First-principles data

AM05 predicts that Au3RbPBr [No. 156] has a C12 of 20.08 GPa, a C13 of 10.53 GPa, a C33 of 13.31 GPa and a highest Γ-point phonon frequency of the simulation cell of 370.6 1/cm.